Simulation summary

Si(100)-(2×1) with one OH and one H per dimer, all OH on the same side of the dimer row, reaction O-H* + O-Si(SiCl3)Cl2* → (O)2Si(SiCl3)Cl* + HCl (later ligand exchange; following O-H* + Si2Cl6 → O-Si(SiCl3)Cl2* + HCl; the grafted Si is bonded to one O of the surface; SiCl3 = trichlorosilyl), 1.18 nm² surface cell / transition-state theory on RPBE//r2SCAN+rVV10 (remark: r2SCAN+rVV10 missed its lab check on barriers; may be largely strain) / log10 of the rate constant of crossing the barrier in s⁻¹ (100 °C): -9.2 / log10 of the rate constant of crossing the barrier in s⁻¹ (200 °C): -4.9 / log10 of the rate constant of crossing the barrier in s⁻¹ (300 °C): -2.1 / log10 of the rate constant of crossing the barrier in s⁻¹ (400 °C): -0.1
otherwise clean silicon (001)-(2×1) surface whose top atomic layer is germanium, reaction SiCl3* → SiCl2* + Cl* (decomposition of an adsorbed fragment; the group's Cl moves to a surface Ge atom that is two bonds from its site, and its Si atom bonds to a surface Ge atom that is two bonds from its site) at the two atoms of one dimer (Ge-SiCl3 and Ge-Cl), 2.36 nm² surface cell / transition-state theory on r2SCAN+rVV10 (remark: this method missed its lab check on barriers; a state with two lone dangling bonds may have a lower, spin-polarized form) / log10 of the rate constant of crossing the barrier in s⁻¹ (400 °C): 3.5 / log10 of the rate constant of crossing the barrier in s⁻¹ (600 °C): 5.7 / log10 of the rate constant of crossing the barrier in s⁻¹ (800 °C): 7.1 / log10 of the rate constant of crossing the barrier in s⁻¹ (1000 °C): 8.1
α-cristobalite SiO2(101) with 4.9 single silanols per nm², reaction O-W(NtBu)2(NMe2)* + H2O → O-W(NtBu)2(OH)* + HNMe2 (co-reactant's ligand exchange; following O-H* + W(NtBu)2(NMe2)2 → O-W(NtBu)2(NMe2)* + HNMe2; the grafted W is bonded to one O of the surface), 1.63 nm² cell / transition-state theory on rev-vdW-DF2//r2SCAN+rVV10 (remark: r2SCAN+rVV10 missed its lab check on barriers; the products lie above the transition state) / log10 of the rate constant of crossing the barrier in s⁻¹ (from the adsorbed state, 300 °C): 7.3 / log10 of the rate constant of crossing the barrier in s⁻¹ (from the adsorbed state, 400 °C): 8.0